| Crystal | Case | Functional | Remark | Result |
|---|---|---|---|---|
| bare (111) face of Pt | one impact of a neutral 4 eV Xe atom, angle to normal: 45°, impact parameters: 1.34 Å and 1.03 Å (two top-layer Pt atoms), slab temperature: 0 K, depth origin: topmost host atom, positive downward | r2SCAN molecular dynamics | one trajectory, not a mean | distance from the projectile to its nearest atom (at 166.1 fs) 2.39 Å; distance from the projectile to its nearest atom (at 172.1 fs) 2.39 Å; distance from the projectile to its nearest atom (at 250.1 fs) 3.07 Å; distance from the projectile to its nearest atom (at 286.1 fs) 3.28 Å; distance from the projectile to its nearest atom (at 322.1 fs) 3.59 Å; distance from the projectile to its nearest atom (at 394.1 fs) 4.38 Å |
| graphite(0001) | one impact of a neutral 42 eV Ar atom, incident along the normal, aimed at a point 0.1 Å from the middle of the widest gap between the top atoms, on a line that passes 1.32 Å from C at the top and 1.36 Å from C at the top, slab at 0 K, depths below the host's highest atom, negative above it | r2SCAN molecular dynamics | one trajectory, not a mean | distance from the projectile to its nearest atom (at 57.5 fs) 2.67 Å; distance from the projectile to its nearest atom (at 73.4 fs) 2.68 Å; distance from the projectile to its nearest atom (at 88.4 fs) 3.00 Å; distance from the projectile to its nearest atom (at 101.1 fs) 3.56 Å |
| bare (100) face of W | one impact of a neutral 8 eV He atom, incidence ⊥ surface, top-layer W 0.77 Å off the incident axis, another W 1.23 Å off it at depth 1.5 Å, slab T = 0 K, depth from the top host atom (+ below, − above) | r2SCAN molecular dynamics | one trajectory, not a mean | distance from the projectile to its nearest atom (at 20.1 fs) 1.99 Å; distance from the projectile to its nearest atom (at 23.9 fs) 2.55 Å; distance from the projectile to its nearest atom (at 31.1 fs) 2.17 Å; distance from the projectile to its nearest atom (at 37.9 fs) 2.53 Å; distance from the projectile to its nearest atom (at 41.3 fs) 2.93 Å; distance from the projectile to its nearest atom (at 48.1 fs) 3.93 Å |
| Si(100)-(2×1), with one Cl on each dimer atom | one impact of a neutral 50 eV Ar atom, incident at 55° from the normal, on a line that passes 1.76 Å from Cl 1.9 Å above the top and 0.50 Å from Cl 1.9 Å above the top, slab at 0 K, depths below the host's highest atom, negative above it | r2SCAN molecular dynamics | one trajectory, not a mean | distance from the projectile to its nearest atom (at 0.8 fs) 3.67 Å; distance from the projectile to its nearest atom (at 5 fs) 3.12 Å; distance from the projectile to its nearest atom (at 9.2 fs) 2.61 Å; distance from the projectile to its nearest atom (at 13.4 fs) 2.19 Å; distance from the projectile to its nearest atom (at 17.8 fs) 1.97 Å; distance from the projectile to its nearest atom (at 22.2 fs) 2.04 Å |
| clean (-111) surface of monoclinic HfO2 | one impact of a neutral 5 eV H atom, incident along the normal, aimed at a point 0.1 Å from the highest Hf atom, on a line that passes 1.69 Å from O at the top and 0.10 Å from Hf 0.9 Å below the top, slab at 0 K, depths below the host's highest atom, negative above it | r2SCAN molecular dynamics | one trajectory, not a mean | distance from the projectile to its nearest atom (at 0.3 fs) 3.28 Å; distance from the projectile to its nearest atom (at 2.3 fs) 2.76 Å; distance from the projectile to its nearest atom (at 4.3 fs) 2.29 Å; distance from the projectile to its nearest atom (at 6.3 fs) 1.82 Å; distance from the projectile to its nearest atom (at 9.2 fs) 1.25 Å; distance from the projectile to its nearest atom (at 10 fs) 1.31 Å |